DFT results

When IrSCl (P6₃mc, hexagonal) is calculated with HSE, the calculated E_g is 2.77 eV. We ran r²SCAN on Nb₅BC₄ (Cmcm, orthorhombic) and found that its calculated E_g is 0.00 eV. When RbMoAs (P6₃/m, hexagonal) is calculated with r²SCAN, the calculated E_g is 0.05 eV. When Sr₂LaAl₂NbO₉ (P3̄m1, trigonal) is calculated with r²SCAN, the calculated E_g is 3.41 eV. We ran r²SCANh on Ba₂H₃I (P3̄m1, trigonal) and found that its calculated E_g is 3.28 eV. We ran HSE on TlLu6Sc5O18 (Pm) and found that its calculated E_g is 3.86 eV. We ran HSE on LiSrGaAs2 (I-4m2) and found that its calculated E_g is 0.96 eV. When Pb₂ScPaO₆ (R3, rhombohedral) is calculated with r²SCAN, the calculated E_g is 2.87 eV.